Computed values

DFT-PBEsol predicts that SnHfGeSiS₈ (space group P2) has an energy of formation of -0.57 eV/atom.

DFT-PBE predicts that Sn2Si3Ge5 (space group R3m) has an energy of formation of 0.09 eV/atom.

MACE-MPA-0 (machine-learned potential) gives TiCaB₄C₄ (space group P4/m) an energy of formation of -0.19 eV/atom.

PET-MAD-S 1.6 (machine-learned potential) predicts that ZnSnS₂ (space group Pm) (remark: doubtful: it includes the strain energy of another functional's geometry) has an energy of formation of -0.57 eV/atom.

Measurements on GeTe (R3m) find a formation enthalpy of -7.8 kcal/mol (298 K). WC gives germanium monotelluride (GeTe) (space group P6₃/mmc) an energy of formation of -0.05 eV/atom.

DFT (r2SCAN) gives NaInRbKCl₆ (space group F4̄3m) an energy of formation of -1.90 eV/atom.

DFT-PBE gives GaAu₂Fe₂V₇ (space group Pmmm) an energy of formation of -0.07 eV/atom.

PW91 gives AlGaIn₄N₆ (space group P3m1) (remark: doubtful: it includes the strain energy of another functional's geometry) an energy of formation of -0.19 eV/atom.

DFT (r2SCAN) gives Ge₉C (space group R3m) (remark: doubtful: it includes the strain energy of another functional's geometry) an energy of formation of 0.28 eV/atom.

PET-OMat-S (machine-learned potential) predicts that Pt₃La (space group Pm3̄m) has an energy of formation of -0.85 eV/atom.

DFT (LDA) gives NbWSi₄ (space group Cmme) (remark: doubtful: it includes the strain energy of another functional's geometry) an energy of formation of -0.49 eV/atom.

DFT (LDA) predicts that CPb₂O₆ (space group C2) (remark: doubtful: it includes the strain energy of another functional's geometry) has an energy of formation of -1.19 eV/atom.

SevenNet-0 (machine-learned potential) gives LuAP (LuAlO₃) (space group Imma) an energy of formation of -3.35 eV/atom.

LAK predicts that AlAgO3 (space group Pm-3m) (remark: doubtful: it includes the strain energy of another functional's geometry) has an energy of formation of 0.14 eV/atom.

DFT-PBEsol predicts that W₂HfN₃ (space group P3̄m1) has an energy of formation of -0.61 eV/atom.

PET-OMAD-S (machine-learned potential) predicts that Hf2Si3C5 (space group R3m) (remark: doubtful: it includes the strain energy of another functional's geometry) has an energy of formation of 0.37 eV/atom.

DFT-PBEsol gives In₂SnTe₄ (space group I4̄m2) an energy of formation of -0.17 eV/atom.

MACE-MPA-0 (machine-learned potential) gives MoAl5 (space group P6322) an energy of formation of -0.25 eV/atom.

PBE+D3(BJ) gives Sn₄CuAg₁₁ (space group Fmm2) (remark: doubtful: it includes the strain energy of another functional's geometry) an energy of formation of -0.03 eV/atom.

PET-OMat-S (machine-learned potential) gives VTaCSi (space group R3m) an energy of formation of -0.41 eV/atom.

DFT-PBEsol predicts that Hf₃WO₈ (space group Cmmm) (remark: doubtful: it includes the strain energy of another functional's geometry) has an energy of formation of -3.08 eV/atom.

PBEsol+D3(BJ) predicts that HgCdI₄ (space group P4̄m2) has an energy of formation of -0.78 eV/atom.

DFT (LDA) gives WMo₃S₈ (space group Imm2) an energy of formation of -1.17 eV/atom.

RPBE gives PbZnY (space group Imma) (remark: doubtful: it includes the strain energy of another functional's geometry) an energy of formation of -0.24 eV/atom.